DFT results

BaPtNiAl₅ intermetallic [Imm2] / HSE06 hybrid DFT / D(E) averaged from about 0.2 eV below to about 0.2 eV above EF 0.260 states/eV per atom
Ta₄V₃Rh intermetallic [P4/mmm], Mo substitutional on vanadium (site 3 of 3), 1 in 12 / optB88-vdW / D(E) averaged from about 0.4 eV below to about 0.4 eV above EF 1.058 states/eV per atom
Al₅BN₃As₃ [P3m1] / r2SCAN+SOC / D(E) averaged from about 0.4 eV below to about 0.4 eV above EF 0.073 states/eV per atom
Ni5GaSe2 [I4/mmm], sheet, 1 layer / MS0 / D(E) averaged from about 0.2 eV below to about 0.2 eV above EF 0.460 states/eV per atom
mercury zinc sulfide (Hg₂ZnS₃) [Cmc2₁] / HSE06 hybrid DFT / calculated smallest valence-to-conduction band gap at the same k-point 1.254 eV
Ag₄Al₃ intermetallic [Immm] / r2SCAN meta-GGA / volume 16.3 A^3/atom
HfFe₆Zn₆ intermetallic [C2/m], neutral Fe monovacancy (site 2 of 2), 26-atom cell, from the pure elements / r2SCAN+rVV10 (remark: doubtful: it includes the strain energy of another functional's geometry) / formation energy E_f 1.38 eV
magnesium cadmium sulfide (MgCdS₂) [Pmmn], (010) surface plane, 7.9 Å film / HSE06 hybrid DFT / CBM depth below vacuum 3.69 eV